Compound, Symmetry, Case, Functional, Remark, Result
rhombohedral LiNbO3, "R3c, rhombohedral", Ba_{Nb} center, r²SCAN with HSE06 band edges, -, highest stable charge state 3 e; lowest charge state that is stable -3 e
CH2* → CH* + H* on Ir(100), -, -, rev-vdW-DF2, this method missed its lab check, activation energy (Ea) relative to the adsorbed reactant state 0.28 eV
the aqueous cleavage of the Si-Si bond of Si(SiH3)F2-SiH3 (a cluster model of silicon) by HF2⁻, -, "6 further explicit waters, etchant at 1 mol/L, associative path", LC-ωPBE-D3(BJ)/SMD//B3LYP-D4, this method missed its lab check, "reactant-complex free energy at 25 °C, referenced to the free reactants 22.7 kJ/mol; free energy of the Si–F bond-forming transition state TS1 relative to the isolated reactants at 25 °C 26.2 kJ/mol; G_rel of the 1st intermediate (adduct, T = 25 °C, referenced to separated reactants) 2.7 kJ/mol; Gibbs energy change from the separated reactants to transition state 2 (formation of the Si–F bond accompanied by hydrogen transfer) at 25 °C 40.0 kJ/mol; Gibbs free energy change from the separated reactants to the second intermediate, an adduct, at 25 °C 17.0 kJ/mol; Gibbs energy at 25 °C of the third reaction intermediate (bond broken, new group bonded to the center) minus that of the separated reactants 46.8 kJ/mol"
Al(111) with 25% of its top-layer atoms replaced by Sn, -, -, RPBE, the added element's arrangement is assumed, work function 4.0 eV